Calculated properties

disilicon dinitride oxide (Si2N2O) (Cmc2_1, #36), vanadium at the silicon position, total spin moment of 1 μB in the 0 charge state and 2 μB in the -1 charge state by DD-r2SCAN -> E(0/-1) - E_VBM 3.75 eV, E_CBM - E(0/-1) 4.30 eV
monoclinic zirconia (P2_1/c, #14), Tc_{Zr} center, total spin moment of 1 μB in the +2 charge state and 2 μB in the +1 charge state by r2SCAN meta-GGA (remark: this method missed its lab check) -> E(+2/+1) - E_VBM 0.73 eV, E_CBM - E(+2/+1) 3.42 eV
GaAl3P4 (P-43m), F on P's site, an ordered alloy by HSE06 hybrid DFT -> E(+2/0) - E_VBM 1.08 eV, E_CBM - E(+2/0) 1.23 eV
m-hafnium oxide, v_{O}–Y_{Hf}, O site with Hf coordination number 3 and average bond distance 2.08 Å, supercell moment 0 μB for charge +1, 1 μB for charge 0, metastable atomic arrangement for charge 0 by HISS (remark: this method missed its lab check) -> E(+1/0) - E_VBM 4.54 eV, E_CBM - E(+1/0) 2.04 eV
zinc blende cadmium telluride, Cl_{Te} center by r2SCAN+rVV10 with HSE06 band edges + a hydrogenic model with r2SCAN's band mass (remark: spin-orbit coupling matters here, and is left out; this method missed its lab check) -> E(+1/0) - E_VBM 1.56 eV, E_CBM - E(+1/0) 0.01 eV; vs observed: CdTe (F-43m): defect level below the conduction band 0.0141 eV (for Cl, donor), defect level below the conduction band 0.014 eV (for Cl, donor, Te site)
cubic indium phosphide (F-43m, #216), Ni_{In} center, total spin moment of 3 μB in the 0 charge state and 2 μB in the -1 charge state by HSE06 hybrid DFT -> E(0/-1) - E_VBM 0.19 eV, E_CBM - E(0/-1) 1.16 eV; vs observed: InP (F-43m): defect level above the valence band 0.48 eV (for Ni, first acceptor, substitutional, DLTS)
wurtzite aluminum nitride, v_{N}–Be_{Al}, minimum-energy configuration at every charge state by DD-r2SCAN (remark: not checked against measurements) -> E(+1/0) - E_VBM 2.24 eV, linear pressure coefficient of ε(+1/0) − E_VBM -23 meV/GPa, ∂(E_CBM − ε(+1/0))/∂P 67 meV/GPa
rhombohedral lanthanum aluminate, Ag_{i} center by r2SCAN with HSE06 band edges (remark: a lower state may be missing; the guest may have taken a host atom's site; not converged with the cell's size; less sure for a partly filled d or f shell; r2SCAN misplaces the host's 4f levels; the host's gap may be too narrow) -> E(+1/-1) - E_VBM 4.91 eV, E_CBM - E(+1/-1) 0.41 eV
Au_i in a-SiCN:H ([H] = 39 at.%), energetically preferred site of each cell, arithmetic mean over cells by HSE06 on r2SCAN geometries (remark: not checked against measurements; the glass is a bond-switching model) -> E(+1/-1) - E_VBM 1.99 eV
periclase (magnesium oxide), Hg_{Mg} center, total spin moment of 1 μB in the -1 charge state and 0 μB in the -2 charge state by HISS (remark: this method missed its lab check) -> E(-1/-2) - E_VBM 6.65 eV, E_CBM - E(-1/-2) 1.16 eV
Ni_i in amorphous ZrSiO4, energetically preferred site of each cell, arithmetic mean over cells by PBEsol on r2SCAN geometries (remark: not checked against measurements; a learned potential made the glass) -> E(+2/+1) - E_VBM 1.73 eV, E(+1/0) - E_VBM 2.37 eV
3C-silicon carbide, v_{Si}–N_{C}, minimum-energy configuration at every charge state by DD-r2SCAN (remark: the spin is unsure; not checked against measurements) -> E(+1/0) - E_VBM 0.11 eV, linear pressure coefficient of ε(+1/0) − E_VBM 1 meV/GPa, ∂(E_CBM − ε(+1/0))/∂P -2 meV/GPa
alpha-quartz SiO2 (P3221), Zr on Si's site next to a vacancy of O, in its lowest form at each charge by r2SCAN meta-GGA (remark: not checked against measurements) -> E(0/-1) - E_VBM 5.84 eV, linear pressure coefficient of ε(0/-1) − E_VBM 16 meV/GPa, ∂(E_CBM − ε(0/-1))/∂P 77 meV/GPa
beta-silicon nitride (P6_3/m, #176), v_{N}–Ti_{Si}, N site with 3 Si ligands, mean bond length 1.74 Å, net spin moment 1 μB when the charge is -2 and 2 μB when it is -3 by HISS (remark: the spin is unsure; this method missed its lab check) -> E(-2/-3) - E_VBM 6.15 eV, E_CBM - E(-2/-3) 0.48 eV
InAl3P4 (P-43m), interstitial Mo, an ordered alloy by r2SCAN with HSE06 band edges (remark: a lower state may be missing; less sure for a partly filled d or f shell; the host's gap may be too narrow) -> E(+2/+1) - E_VBM 0.67 eV, E_CBM - E(+2/+1) 1.73 eV, E(+1/0) - E_VBM 1.26 eV, E_CBM - E(+1/0) 1.14 eV
sphalerite (zinc sulfide), F_{i} center by DD-RSH-CAM (remark: a lower state may be missing; this method missed its lab check) -> E(+1/-1) - E_VBM 0.94 eV, E_CBM - E(+1/-1) 3.15 eV